Si dangling bond (backed by two Ge and one O) with B in place of the Si near the interface of HfO2/SiO2 on Si0.75Ge0.25(001) strained to Si, in Si0.75Ge0.25, 0.4 Å from interface 4 (lower (001) face of Si0.75Ge0.25, against SiO2) / r2SCAN meta-GGA (remark: one site in one model; not checked against measurements) / passivation reaction energy (negative if exothermic) exchanging atoms with α-rhombohedral B and Si (Fermi level at mid-gap of Si0.75Ge0.25): -0.33 eV
SiO2 on Si(001), Si dangling bond (backed by three Si, a model of the Pb1 centre) with B in place of the Si near the interface, Si side of interface 2, d = 0.7 Å / HISS (remark: one site in one model; not checked against measurements) / passivation reaction energy (negative if exothermic) exchanging atoms with α-rhombohedral B and Si (Fermi level at mid-gap of Si): 0.57 eV